reduced-density amorphous InGaZnO4 (ρ = 5.53 g cm⁻³), Ga atom (bonded to 4 O; 2.27 Å from the defect) at interstitial H (charge +1; as a hydroxyl; nearest metals Ga at 2.3 Å, Ga at 2.3 Å, Zn at 2.5 Å, In at 2.9 Å and In at 3.0 Å) by HSE06 on r2SCAN geometries (remark: such values missed their lab check; a learned potential made the glass; includes a lasting rearrangement of the glass; the sign means little, as η is near 1) => quadrupole interaction constant C_Q of the ⁷¹Ga nucleus 14.8 MHz